Computed values

We ran HSE06-D3(BJ)//r²SCAN+rVV10 on a neutral Te atom on Ge's site in Cl-covered Ge(001)-2×1 (1.28 nm² cell) (remark: r2SCAN+rVV10 missed its lab check; its electronic state is in doubt) and found that its E_seg from the 9th to the 1st (top) atomic layer with that site's Cl going to the gas as ½ Cl2, negative if favorable is -0.33 eV.